DFT results

r²SCAN predicts that O_i in tetragonal Gd1 K1 Na1 O5 Ta1 (space group P4/nmm) has an O binding energy (one added atom) of -0.55 eV, a change in cell volume induced by one extra oxygen atom of 9.3 Å³ and a change in the cell's net magnetic moment due to a single oxygen interstitial of 0.00 μB. r²SCAN predicts that O_i in monoclinic Ac1 Gd1 La2 O6 (space group Pm) has an O binding energy (one added atom) of 0.18 eV, a change in cell volume induced by one extra oxygen atom of 12.0 Å³ and a change in the cell's net magnetic moment due to a single oxygen interstitial of 0.00 μB. r²SCAN gives O_i in triclinic Li18 Na10 O28 Si7 (space group P1) an O binding energy (one added atom) of 0.27 eV, a change in cell volume induced by one extra oxygen atom of 10.5 Å³ and a change in the cell's net magnetic moment due to a single oxygen interstitial of 0.00 μB. r²SCAN gives interstitial O in Hf3Nb3Sn2 (space group R32) an O binding energy (one added atom) of 4.09 eV, a change in cell volume induced by one extra oxygen atom of 11.4 Å³ and a change in the cell's net magnetic moment due to a single oxygen interstitial of 0.84 μB. r²SCAN gives O_i in tetragonal Nb3 Os1 (space group P4/mmm) an O binding energy (one added atom) of 2.16 eV, a change in cell volume induced by one extra oxygen atom of 8.9 Å³ and a change in the cell's net magnetic moment due to a single oxygen interstitial of 0.00 μB. r²SCAN gives O_i in monoclinic Gd1 La2 Lu1 O6 (space group P2_1/c) an O binding energy (one added atom) of -0.49 eV, a change in cell volume induced by one extra oxygen atom of 9.7 Å³ and a change in the cell's net magnetic moment due to a single oxygen interstitial of 0.00 μB. r²SCAN gives O_i in monoclinic Ac2 Gd1 O6 Y1 (space group P2_1/c) an O binding energy (one added atom) of -0.38 eV, a change in cell volume induced by one extra oxygen atom of 9.3 Å³ and a change in the cell's net magnetic moment due to a single oxygen interstitial of 0.00 μB. PBEsol predicts that O_i in trigonal Cu2 In1 Lu1 O4 (space group P-3m1) has an O binding energy (one added atom) of 0.76 eV, a change in cell volume induced by one extra oxygen atom of -0.9 Å³, a change in the cell's net magnetic moment due to a single oxygen interstitial of 2 μB and a magnitude of ΔV on incorporation of one O atom of 0.9 Å³. r²SCAN gives O_i in tetragonal K1 La1 Na1 Nb1 O5 (space group P4/nmm) an O binding energy (one added atom) of -0.53 eV, a change in cell volume induced by one extra oxygen atom of 10.0 Å³ and a change in the cell's net magnetic moment due to a single oxygen interstitial of 0.00 μB. r²SCAN gives O_i in orthorhombic Ba2 Cu1 O3 (space group Immm) an O binding energy (one added atom) of 1.08 eV, a change in cell volume induced by one extra oxygen atom of 10.3 Å³, a change in the cell's net magnetic moment due to a single oxygen interstitial of 0.00 μB and a magnitude of ΔV on incorporation of one O atom of 10.3 Å³. r²SCAN gives O_i in orthorhombic Ir1 Si1 Zr1 (space group Pnma) an O binding energy (one added atom) of 2.07 eV, a change in cell volume induced by one extra oxygen atom of 7.9 Å³ and a change in the cell's net magnetic moment due to a single oxygen interstitial of 0.00 μB.